DFT results

With r2SCAN, we obtain for VNb₄Ge (space group Amm2) (remark: doubtful: the cell and its end members may not have kept one structure) a V₅Ge–Nb₅Ge mixing energy (Cmmm endmembers as reference) of 32.69 meV/atom.

With PBEsol, we obtain for Ti₂Nb (space group Fd-3m) a minimum optical phonon frequency ω_min at the Γ point (imaginary modes negative) of -85.01 1/cm.

Calculations on ZnAuIrZr (space group I-4m2) with r2SCAN yield an electronic DOS in a window of about ±0.2 eV centered on the Fermi energy of 0.279 states/eV per atom, a mean Fermi speed of 2.955 10⁵ m/s, a ħω_p,ab of 1.800 eV and a product of resistivity and electron mean free path, averaged over directions of 70.01 10⁻¹⁶ Ω m².

With PET-MAD-S 1.6 (machine-learned potential), we obtain for Be₄MgSSe₄ (space group I-4m2) a Hill shear modulus of 42.53 GPa, a Hill-averaged Young's modulus of 106.6 GPa, an elastic constant C11 of 144.0 GPa, an elastic constant C12 of 19.90 GPa, an elastic constant C13 of 49.72 GPa and an elastic constant C33 of 121.3 GPa.

With PBEsol, we obtain for TaCrSrBaO₆ (space group F-43m) (at 6 GPa) (remark: not the ground state) an average volume per atom of 12.1 A^3/atom.

Calculations on ordered Pd₂Si₀.₂₅Ge₀.₇₅ (space group I4mm) with PBEsol yield an average volume per atom of 14.9 A^3/atom.

Calculations on Zn₃PbSeTe₃ (space group Pmm2) with DD-r2SCANH yield a calculated Eg^dir of 2.404 eV.

With r2SCAN, we obtain for Pt₅Re (space group Cmmm) a minimum optical phonon frequency ω_min at the Γ point (imaginary modes negative) of 92.12 1/cm.

With LDA, we obtain for AgZnCsSe₂ (space group Cmme) a shear sound speed (polycrystalline) of 1.369 km/s and a Debye temperature from elastic constants of 152.2 K.

Calculations on TiCd₂Se₂S₂ (space group Fmm2) with PBEsol yield a heat of formation of -0.74 eV atom⁻¹.

Calculations on Au₅Mo (space group Cmmm) with r2SCAN (remark: not the ground state) yield an average volume per atom of 17.6 A^3/atom.

Calculations on Ti₂N (space group Pnnm) (on the lattice of Hf2N) with PBEsol+DMFT yield a largest local d moment surviving at long times in the paramagnet of 0.127 μ_B, a largest instantaneous d-shell moment m_inst of 1.575 μ_B and a quasiparticle mass enhancement of 1.240.